Computed values

Task: estimate the ωB97X-D3(BJ) result for gaseous PH2(NCO)⁺ (doublet, cation of: (isocyanato)phosphine).
Answer: net atomic charge of phosphorus in the Hirshfeld scheme 0.60 e, Hirshfeld atomic charge of each H 0.10 e, Hirshfeld charge on the isocyanato ligand 0.20 e, Hirshfeld spin density on P 0.66, Hirshfeld spin on each H 0.05 and Hirshfeld spin population on the isocyanato ligand 0.24